Formula; Space group; System; Theory; Remark; Magnetic moment [Bohr magnetons per atom]
copper trifluoride; C2/m, No. 12; -2.4% equibiaxial strain in (001); r²SCAN+D3(BJ); -; 0.50
Mn4NbTi; F-43m, No. 216; same cell size and shape as HfTiMn4; r2SCAN meta-GGA; doubtful; 0.91
Cu2FeO6Sr3; C2/m, No. 12; same cell size and shape as Ca3FeCu2O6; HSE12s; -; 0.50
PtNO2F6; Cmmm; at 1.5 GPa; PBEsol+SOC; -; 0.02
ErHBr2; P63/mmc; -; r²SCAN+D3(BJ); -; 0.75
Al2Fe3Si; P-3m1, No. 164; -; r²SCAN+SOC; -; 0.18
GeNi7; Fm-3m, No. 225; +3.6% equibiaxial strain in (001); r2SCAN meta-GGA; -; 0.47
FePb2; I4/mcm, No. 140; -; HSE06 hybrid DFT; -; 1.00